DFT results

At the r²SCAN level, the Li-Sc-Pt-Al compound LiScPtAl (F-43m, #216) shows an imaginary part of the interband dielectric function at 3 eV of 15 and an imaginary part of the interband dielectric function at 5 eV of 4.4.
According to r²SCAN, the Mg-Pd-Zn compound Mg$_{4}$Pd$_{2}$Zn$_{3}$ (P-3m1, #164) has an imaginary part of the interband dielectric function at 3 eV of 7.3 and an imaginary part of the interband dielectric function at 5 eV of 4.2.
According to r2SCAN+rVV10, La$_{2}$YTe$_{3}$ (lanthanum yttrium telluride) (Immm, #71) has an imaginary part of the interband dielectric function at 3 eV of 1.8 and an imaginary part of the interband dielectric function at 5 eV of 9.6.
According to r²SCAN, MgAlB$_{4}$ (magnesium aluminum boride) (Immm, #71) has an imaginary part of the interband dielectric function at 0.5 eV of 29, an imaginary part of the interband dielectric function at 0.75 eV of 15, an imaginary part of the interband dielectric function at 1 eV of 6.0, an imaginary part of the interband dielectric function at 1.25 eV of 3.8, an imaginary part of the interband dielectric function at 1.5 eV of 3.1 and an imaginary part of the interband dielectric function at 2 eV of 3.3.
According to r²SCAN, the Ti-Re compound TiRe (Pm-3m, #221) has an imaginary part of the interband dielectric function at 0.5 eV of 29, an imaginary part of the interband dielectric function at 0.75 eV of 26, an imaginary part of the interband dielectric function at 1 eV of 28, an imaginary part of the interband dielectric function at 1.25 eV of 32, an imaginary part of the interband dielectric function at 1.5 eV of 9.9 and an imaginary part of the interband dielectric function at 2 eV of 13.
According to r²SCAN, the Sc-Ni-Al compound Sc$_{5}$Ni$_{4}$Al (P4/mmm, #123) has an imaginary part of the interband dielectric function at 3 eV of 13 and an imaginary part of the interband dielectric function at 5 eV of 9.7.
At the r²SCAN level, the Sc-Cu-Au compound ScCu$_{2}$Au (I4/mmm, #139) shows an imaginary part of the interband dielectric function at 3 eV of 14 and an imaginary part of the interband dielectric function at 5 eV of 9.4.
At the r²SCAN level, Ta$_{3}$NbIn$_{2}$C$_{2}$ (tantalum niobium indium carbide) (P3m1, #156) shows an imaginary part of the interband dielectric function at 3 eV of 20 and an imaginary part of the interband dielectric function at 5 eV of 11.
According to r²SCAN, the Mg-Pt-Al compound Mg$_{2}$Pt$_{3}$Al$_{5}$ (Cmc2$_{1}$, #36) has an imaginary part of the interband dielectric function at 3 eV of 9.0 and an imaginary part of the interband dielectric function at 5 eV of 6.3.
At the r²SCAN level, IrPdB (iridium palladium boride) (Fdd2, #43) shows an imaginary part of the interband dielectric function at 0.5 eV of 98, an imaginary part of the interband dielectric function at 0.75 eV of 69, an imaginary part of the interband dielectric function at 1 eV of 41, an imaginary part of the interband dielectric function at 1.25 eV of 29, an imaginary part of the interband dielectric function at 1.5 eV of 23 and an imaginary part of the interband dielectric function at 2 eV of 17.
According to r²SCAN, the Mo-Ir-Pd compound Mo$_{2}$IrPd (Pmm2, #25) has an imaginary part of the interband dielectric function at 0.5 eV of 73, an imaginary part of the interband dielectric function at 0.75 eV of 69, an imaginary part of the interband dielectric function at 1 eV of 52, an imaginary part of the interband dielectric function at 1.25 eV of 34, an imaginary part of the interband dielectric function at 1.5 eV of 31 and an imaginary part of the interband dielectric function at 2 eV of 32.
At the r2SCAN+U level, Ba$_{4}$MnTa$_{3}$O$_{12}$ (barium manganese tantalum oxide) (Im-3m, #229) shows an imaginary part of the interband dielectric function at 3 eV of 0.08 and an imaginary part of the interband dielectric function at 5 eV of 3.1.
At the r²SCAN level, the Sc-Zn-Bi compound Sc$_{5}$Zn$_{2}$Bi (I4/mcm, #140) shows an imaginary part of the interband dielectric function at 3 eV of 10 and an imaginary part of the interband dielectric function at 5 eV of 7.0.
According to r²SCAN, Zr4GaN2 (Cmcm) has an imaginary part of the interband dielectric function at 0.5 eV of 45, an imaginary part of the interband dielectric function at 0.75 eV of 35, an imaginary part of the interband dielectric function at 1 eV of 31, an imaginary part of the interband dielectric function at 1.25 eV of 26, an imaginary part of the interband dielectric function at 1.5 eV of 22 and an imaginary part of the interband dielectric function at 2 eV of 17.
At the r²SCAN level, the Ba-Mg-Pd-Zn compound BaMgPdZn$_{2}$ (Imm2, #44) shows an imaginary part of the interband dielectric function at 0.5 eV of 94, an imaginary part of the interband dielectric function at 0.75 eV of 66, an imaginary part of the interband dielectric function at 1 eV of 44, an imaginary part of the interband dielectric function at 1.25 eV of 30, an imaginary part of the interband dielectric function at 1.5 eV of 19 and an imaginary part of the interband dielectric function at 2 eV of 11.
According to r²SCAN, the Sc-Ni-Al compound Sc$_{2}$Ni$_{2}$Al (Immm, #71) has an imaginary part of the interband dielectric function at 3 eV of 14 and an imaginary part of the interband dielectric function at 5 eV of 7.0.
According to r²SCAN, the Sc-Ni-Pt-Al compound ScNiPtAl (F-43m, #216) has an imaginary part of the interband dielectric function at 3 eV of 11 and an imaginary part of the interband dielectric function at 5 eV of 11.
At the r²SCAN level, Y2NiAl4Ge2 (I4/mmm) shows an imaginary part of the interband dielectric function at 0.5 eV of 9.0, an imaginary part of the interband dielectric function at 0.75 eV of 12, an imaginary part of the interband dielectric function at 1 eV of 21, an imaginary part of the interband dielectric function at 1.25 eV of 21, an imaginary part of the interband dielectric function at 1.5 eV of 23 and an imaginary part of the interband dielectric function at 2 eV of 17.
According to r²SCAN, AsBaNi$_{2}$Sb (P4/nmm, #129) has an imaginary part of the interband dielectric function at 0.5 eV of 47, an imaginary part of the interband dielectric function at 0.75 eV of 34, an imaginary part of the interband dielectric function at 1 eV of 26, an imaginary part of the interband dielectric function at 1.25 eV of 13, an imaginary part of the interband dielectric function at 1.5 eV of 11 and an imaginary part of the interband dielectric function at 2 eV of 7.4.
At the r²SCAN level, HfZr$_{2}$TiN$_{4}$ (hafnium zirconium titanium nitride) (P2/m, #10) shows an imaginary part of the interband dielectric function at 3 eV of 1.4 and an imaginary part of the interband dielectric function at 5 eV of 4.9.
According to r²SCAN, the Sr-Cu-Ag compound SrCu$_{3}$Ag$_{2}$ (P6/mmm, #191) has an imaginary part of the interband dielectric function at 0.5 eV of 65, an imaginary part of the interband dielectric function at 0.75 eV of 39, an imaginary part of the interband dielectric function at 1 eV of 25, an imaginary part of the interband dielectric function at 1.25 eV of 18, an imaginary part of the interband dielectric function at 1.5 eV of 13 and an imaginary part of the interband dielectric function at 2 eV of 6.3.
At the r²SCAN level, Ac$_{2}$AgOsO$_{8}$ (actinium silver osmium oxide) (P-1, #2) shows an imaginary part of the interband dielectric function at 0.5 eV of 0.32, an imaginary part of the interband dielectric function at 0.75 eV of 0.73, an imaginary part of the interband dielectric function at 1 eV of 0.86, an imaginary part of the interband dielectric function at 1.25 eV of 1.7, an imaginary part of the interband dielectric function at 1.5 eV of 2.8 and an imaginary part of the interband dielectric function at 2 eV of 7.4.
At the r²SCAN level, the Pd-Ag-Au compound PdAgAu$_{6}$ (P4/mmm, #123) shows an imaginary part of the interband dielectric function at 0.5 eV of 57, an imaginary part of the interband dielectric function at 0.75 eV of 20, an imaginary part of the interband dielectric function at 1 eV of 10, an imaginary part of the interband dielectric function at 1.25 eV of 7.8, an imaginary part of the interband dielectric function at 1.5 eV of 9.3 and an imaginary part of the interband dielectric function at 2 eV of 9.0.
According to r²SCAN, the Zr-Au-Zn compound ZrAuZn$_{2}$ (Cmcm, #63) has an imaginary part of the interband dielectric function at 0.5 eV of 40, an imaginary part of the interband dielectric function at 0.75 eV of 33, an imaginary part of the interband dielectric function at 1 eV of 35, an imaginary part of the interband dielectric function at 1.25 eV of 30, an imaginary part of the interband dielectric function at 1.5 eV of 25 and an imaginary part of the interband dielectric function at 2 eV of 24.